First-principles data

Calculations on an O atom (bonded to 1 In and 2 Ga; 3.98 Å from the defect) at interstitial H (charge -1; as a hydroxyl; nearest metals In at 2.4 Å, In at 2.5 Å, Ga at 2.8 Å, In at 2.9 Å and In at 3.0 Å) in non-crystalline In-Ga oxide of metal composition In:Ga = 1:1 with HSE06 on r2SCAN geometries (remark: such values missed their lab check; a learned potential made the glass; it may ionize in a larger cell; metals trap two of the electrons, and in HSE06 such forms are almost never as stable as charge +1; includes a lasting rearrangement of the glass) yield a ¹⁷O quadrupolar coupling constant C_Q of 6.75 MHz.